[ωB97X-D3(BJ)] gaseous CoI⁺, quartet, cation of: cobalt monoiodide: Co-I internuclear distance = 2.363 Å